initially clean Si(100)-p(2×2) with buckled dimers after adsorption of 5.1 H atoms per nm², removal of one surface atom as SiH4(g), 1.18 nm² supercell
functional: rev-vdW-DF2//r2SCAN+rVV10
remark: not checked against measurements; an upper bound
ΔE_removal at the most favorable site found, with any ligands drawn from the surface: 5.17 eV

Si0.5Ge0.5(100), with OH on each dimer's Si and H on its Ge, on alternate sides of the row, reaction O-H* + HfCl4 → O-HfCl3* + HCl (first ligand exchange), 1.22 nm² supercell
functional: rev-vdW-DF2//r2SCAN+rVV10
remark: not checked against measurements; one random arrangement of the alloy
adsorption energy prior to reaction, negative for binding: -1.03 eV
energy of the separated products relative to the separated reactants: -0.38 eV
pre-desorption reaction energy, from separated reactants to adsorbed products: -0.77 eV
energy of desorption of the gaseous product: 0.39 eV

SiH3* on Si-terminated t-MoSi2(112)
functional: RPBE//rev-vdW-DF2
remark: the same calculation in rev-vdW-DF2 missed its lab check
ΔE_form (ref. SiH4(g) and H2(g)): -0.51 eV

In2O3 in the amorphous phase, O atom (neighbours In at 2.13 Å (which has 5 O), In at 2.15 Å (6 O), In at 2.51 Å (6 O), In at 2.54 Å (6 O); 1.97 Å from the defect) at an O vacancy (charge +2; the missing O was bonded to 4 In; nearest metals In at 2.0 Å, In at 2.4 Å, In at 2.5 Å, In at 2.7 Å and In at 3.2 Å)
functional: r2SCAN
remark: not checked against measurements; a learned potential made the glass; includes a lasting rearrangement of the glass; without the cell's charged background, about 0.2 eV higher per unit of positive charge; with the core hole its sign may differ
initial-state O 1s core-level binding energy shift relative to the O average in the defect-free film: 0.70 eV
initial-state ΔBE(O 1s) vs. the same atom without the defect: 0.85 eV

O-site N in amorphous In-Zn mixed oxide ([In]:[Zn] = 5:1), at the oxygen site bound to zinc at 1.97 and 2.01 Å and to indium at 2.16 and 2.18 Å prior to defect formation
functional: DD-PBE0
remark: a learned potential made the glass; not checked against measurements, and a related check on crystals missed; a single hole may be bound too weakly; one site in one model
donor ionization energy (+/0): 0.38 eV
transition level ε(0/-) measured down from the CBM: 0.82 eV
transition level ε(+/0) measured from the VBM: 2.04 eV
acceptor ionization energy (0/-): 1.59 eV

the aqueous cleavage of the Ge-Si bond of GeF3-SiH3 (a cluster model of SiGe) by F⁻, 3 further explicit waters, etchant at 1 mol/L, associative path
functional: ωB97M-V/SMD//B3LYP-D4
remark: this method missed its lab check; ωB97M-V's barriers for Ge and SiGe are far above those from measured etch rates
overall free-energy barrier ΔG‡ (25 °C, largest climb from the reactants or any earlier minimum): 160.0 kJ/mol
lg(k/s⁻¹) per bond from Eyring theory at 25 °C and c(etchant) = 1 mol/L: -15.2
log_10 of the per-bond second-order Eyring rate constant (M⁻¹ s⁻¹) at 25 °C in the dilute limit: -12.5

amorphous HfO2 (6.7 OH per nm²) with Ru(EtCp)2 chemisorbed at a surface O-H site as O-Ru(EtCp)* after loss of one ethylcyclopentadiene molecule, H2 adsorbed, surface cell area 1.19 nm²
functional: r2SCAN+rVV10
remark: one patch of a glass that a learned potential made; the adsorbed molecule has a nearly broken bond; the reference surface relaxed to a lower form
Δμ_z of the cell on adsorption, with z along the outward normal and positive meaning positive end outward: 0.19 e Å
ZPE correction to E_ads: 0.15 eV
molar entropy of adsorption (harmonic) at 250 °C and 1 bar: -125 J/(mol K)

the reaction Sc(acac)3* → Sc(acac)2* + acac* on Al/Sc-terminated Al3Sc(111), acac: acetylacetonate
functional: harmonic transition-state theory on optB88-vdW//rev-vdW-DF2
remark: the same calculation in rev-vdW-DF2 missed its lab check on barriers; DFT didn't follow the whole path
log10 of the forward rate coefficient in s⁻¹ at 200 °C: 6.9
log10 of the forward rate coefficient in s⁻¹ at 300 °C: 7.9
log10 of the forward rate coefficient in s⁻¹ at 400 °C: 8.7
log10 of the reverse rate constant in s⁻¹ at 300 °C, per site at unit coverages: 8.3
log10 of the reaction probability per gas-surface collision at 300 °C: 0.0